crystal & symmetry & method & average Bader volume per Sr atom [Å³] & average Bader volume per Pt atom [Å³] & average Bader volume per Ge atom [Å³] \\
\hline
tetragonal strontium platinum germanide (SrPt2Ge2) & P4/nmm, No. 129 & r2SCAN & 17.6 & 24.1 & 16.4 \\